Computed values

Within DFT (LDA), a sheet of As2S2Se (P21/c) (1 layer) (remark: doubtful: it includes the strain energy of another functional's geometry) is found to have a formation energy of 0.0 eV per atom.
A sheet of InGa5Te3Se3 (Cm) (1 layer) was studied in MS-PBEl (remark: doubtful: it includes the strain energy of another functional's geometry), where its formation energy equals -0.4 eV per atom.
PdS3Si (C2/m, No. 12) was studied in DFT (r2SCAN) (remark: doubtful: it includes the strain energy of another functional's geometry), where its formation energy equals -0.6 eV per atom.
Within DFT (PBEsol), GeLi2RaSe3Te (Cm, No. 8) is found to have a formation energy of -1.0 eV per atom.
Within WC, HfMgO3 (R-3, No. 148) (remark: doubtful: it includes the strain energy of another functional's geometry) is found to have a formation energy of -3.3 eV per atom.
Y2NiPdAs2 (Pmc21) was studied in DFT (r2SCAN), where its formation energy equals -1.2 eV per atom.
Within DFT (PBEsol), Ni3GeSi2 (P21/m) is found to have a formation energy of -0.4 eV per atom.
Within DFT (PBEsol), Fe6GaGe (P-6m2, No. 187) is found to have a formation energy of -0.1 eV per atom.
Cd2K2STe2 (C2/m, No. 12) was studied in SCAN (remark: doubtful: it includes the strain energy of another functional's geometry), where its formation energy equals -0.9 eV per atom.
Br2LuS2Sc (Pmm2, No. 25) was studied in HSE06+D3(BJ) (remark: doubtful: it includes the strain energy of another functional's geometry), where its formation energy equals -2.3 eV per atom.
Within SevenNet-0 (machine-learned potential), GdGaO3 (C2/m) is found to have a formation energy of -2.6 eV per atom.
Within DFT (PBEsol), CdMg2Se5Zn2 (R3m, No. 160) is found to have a formation energy of -0.8 eV per atom.